Simulation summary

When Zr<sub>2</sub>PtS<sub>6</sub> (P-31m) (+2% (0001) biaxial strain) is calculated with rev-vdW-DF2, the computed E<sub>g</sub>^dir is 1.213 eV.

We ran LC-ωPBE on calcium ferrite-type CaAl<sub>2</sub>O<sub>4</sub> (P = 4 GPa) and found that its computed E<sub>g</sub>^dir is 12.65 eV.

When BaGeTeO6 (P-6c2) is calculated with MN12-SX, the computed E<sub>g</sub>^dir is 5.295 eV.

When Sb<sub>2</sub>AsS<sub>2</sub> (C2/m) is calculated with HSE06+D3(BJ), the computed E<sub>g</sub>^dir is 0.810 eV.

We ran rev-vdW-DF2 on YInCl<sub>6</sub> (C2/c) and found that its computed E<sub>g</sub>^dir is 3.493 eV.

We ran HSE06 on LaAgSbF (P4/nmm) (-3% [001] uniaxial strain, lateral dimensions fixed) (remark: doubtful: the gap is so narrow that the bands may be crossed or inverted) and found that its computed E<sub>g</sub>^dir is 0.199 eV.

When La2AlInO6 (R-3) (on the lattice of La2ScAlO6) is calculated with HSE12s, the computed E<sub>g</sub>^dir is 6.644 eV and the median ħω of optical transitions is 10.76 eV.

We ran HSE06 on MgCd<sub>2</sub>HgS<sub>4</sub> (I-42m) (+1.6% [100] uniaxial strain, lateral dimensions fixed) and found that its computed E<sub>g</sub>^dir is 2.161 eV, its median ħω of optical transitions is 6.947 eV, its E(ε) − E(0) is 1.215 meV per atom and its applied uniaxial stress (σ > 0 for tension) is 1.153 GPa.

We ran HSE06+D3 on C<sub>7</sub>H<sub>8</sub>N<sub>4</sub>S (P2<sub>1</sub>) (P = 2 GPa) and found that its computed E<sub>g</sub>^dir is 3.652 eV.

When CdZnSeTe (R3m) is calculated with PBEsol0, the computed E<sub>g</sub>^dir is 1.430 eV.

We ran HSE06 on Sn<sub>2</sub>BiSbTe<sub>5</sub> (Cmc2<sub>1</sub>) and found that its computed E<sub>g</sub>^dir is 0.614 eV.

We ran HISS on Na2Li2CaBi2 (R-3m) and found that its computed E<sub>g</sub>^dir is 1.177 eV and its hole effective mass m<sub>h</sub>* harmonically averaged over directions is 0.202 m0.